Computed values

Calculations on KCaPu2Br8 (P2/m) with r2SCAN+rVV10 yield a magnitude of m_s(Pu) with SOC of 5.03 μB and a net spin moment μ_S from a spin-orbit calculation of 10.72 μB per formula unit.
With DFT (r2SCAN), we obtain for PbVTeO₆ (P3̄1c, No. 163) a magnitude of m_s(V) with SOC of 0.78 μB.
Calculations on Ni₃Pt (I4/mmm, No. 139) with DFT (r2SCAN) yield a magnitude of m_s(Ni) with SOC of 0.86 μB, a magnitude of m_s(Pt) with SOC of 0.40 μB and a net spin moment μ_S from a spin-orbit calculation of 2.75 μB per formula unit.
With r2SCAN+U, we obtain for Fr₂NaPuCl₆ (Fm3̄m, No. 225) a magnitude of m_s(Pu) with SOC of 4.54 μB and a net spin moment μ_S from a spin-orbit calculation of 4.85 μB per formula unit.